DFT results

1. Cu₂CdSiS₃Te in #8, point defect P_S (site 1 of 2), 1 in 12: MACE-MPA-0 (machine-learned potential) substitution energy 0.82 eV
2. MgCdZnSe3 in P63mc, (10-10) surface, 10.8 Å film: GAM electron affinity 3.96 eV
3. In₃GaSb₄ in #5, point defect Sn_Sb (site 1 of 2), 1 in 12: DFT (r2SCAN) density of states within about 0.4 eV of the Fermi level 0.408 states/eV per atom
4. Ta4Rh5, (100) film, about 8 Å thick ({110} on the underlying cubic axes), with Ru for the outermost Rh: DFT (PBEsol) work function 4.01 eV